Task: estimate the PBEsol ΔSCF on r2SCAN+rVV10 geometries result for a surface Ru atom (bonded to 6 Al and 4 Ru, and to Si and I of the adsorbate; 0.3 Å above the adsorbate-free surface's top heavy atom) beside reacted SiI4 (split into ISi (on Ru) and 3 × I (on Ru)) on bare RuAl(110) (coverage 1.00 per nm²) (remark: its lab check passed, but had no case like this; other products may be lower).
Answer: ΔEB(Ru 3d5/2) relative to the substrate line 0.39 eV

Q: What does r2SCAN ΔSCF on r2SCAN+rVV10 geometries give for a Ru atom (in C8H10O2Ru; bonded to 6 C, and to 2 Ru of the surface) of the adsorbed product of the step Ru(dmbd)(CO)3 → Ru(dmbd)(CO)2* + CO* (dmbd = 2,3-dimethylbutadiene) on bare Ru(0001) surface (areal coverage of 0.99 per square nanometer) (remark: not checked against measurements; the product may have lower forms; less sure for a transition metal in a compound)?
A: The core-level Ru 3d5/2 binding-energy shift (relative to Ru bonded to 7 C in gaseous Ru(dmbd)(CO)3, after adding the adsorbate-free surface's work function) is -2.26 eV, the initial-state part of the Ru 3d5/2 shift (relative to Ru bonded to 7 C in gaseous Ru(dmbd)(CO)3, after adding the adsorbate-free surface's work function) is 0.32 eV and the final-state (screening) part of the Ru 3d5/2 shift (relative to Ru bonded to 7 C in gaseous Ru(dmbd)(CO)3, after adding the adsorbate-free surface's work function) is -2.58 eV.